* BaMnO2 (P3121): r²SCAN+U calculated density 5.31 g/cm3
* Hf2Re3Al (P63/mmc): the learned potential PET-MAD, at its own relaxed structure and not DFT's volume V after geometry optimisation with a machine-learned force field 16.92 Å³ per atom, ML-potential energy of formation for structures optimised with the same potential -0.539 eV/atom, MLIP energy above competing phases (MLIP-relaxed structures) -56 meV atom⁻¹
* caesium auride (CsAu) (Pnma): r²SCAN+rVV10 calculated density 7.18 g/cm3, formation energy with respect to competing phases -20 meV atom⁻¹, cohesive energy 2.62 eV/atom [experiment: CsAu (CsCl type, Pm-3m): density 7.065 g/cm³]
* RbCuSb2Te4 (Cmcm): r2SCAN meta-GGA magnetic moment per atom 0.00 Bohr magnetons per atom
* Sr2NiO3Cl (P4/nmm), double counting: following, kelvin: 600: PBEsol+DMFT at 600 K, paramagnetic calculated energy gap of the paramagnetic state from dynamical mean-field theory 0.0 eV, DMFT mass renormalization 2.8, DMFT-calculated electronic heat capacity coefficient per f.u. 34.7 mJ/(mol K²), largest persistent on-site moment along one axis in the paramagnetic DMFT solution 0.9 Bohr magnetons, largest DMFT instantaneous on-site magnetic moment (z component) 1.44 Bohr magnetons
* 2H-LiNbSe2 (P63/mmc): r²SCAN+rVV10 volume 18.0 Å³ per atom
* Sm2Rh17 (R-3m): DFT (PBE) (remark: 4f moments left out) magnetic moment per atom 0.00 Bohr magnetons per atom
* VSeS (P63mc): r²SCAN+rVV10 (remark: the magnetic order is undecided) maximum local magnetic moment 0.95 Bohr magnetons, μ_0M_s 0.00 T, energy advantage of parallel spin alignment over the best alternative arrangement -1 meV per magnetic atom
* LiCuO2 (Imm2): r²SCAN+rVV10 formation energy from the elements -1.24 eV/atom
* RuMoCl6 (R3): r²SCAN+U formation energy from the elements -1.01 eV/atom
* MnAs2O7 (R-3): r²SCAN+U (remark: the magnetic order is undecided) magnetic moment per atom 0.30 Bohr magnetons per atom
* Cs3Mn4Sb2Cl17 (P-3m1): r²SCAN+U+rVV10 volume 27.6 Å³ per atom